SrNi4Bi12 [Im-3] was studied in r²SCAN+rVV10, where its interband contribution to ε2 at 0.5 eV equals 100, its interband contribution to ε2 at 0.75 eV equals 55, its interband contribution to ε2 at 1 eV equals 47, its interband contribution to ε2 at 1.25 eV equals 48, its interband contribution to ε2 at 1.5 eV equals 36 and its interband contribution to ε2 at 2 eV equals 24.
Ba4Pt3Zn [Pmm2] was studied in r²SCAN, where its interband contribution to ε2 at 0.5 eV equals 21, its interband contribution to ε2 at 0.75 eV equals 17, its interband contribution to ε2 at 1 eV equals 12, its interband contribution to ε2 at 1.25 eV equals 13, its interband contribution to ε2 at 1.5 eV equals 14 and its interband contribution to ε2 at 2 eV equals 13.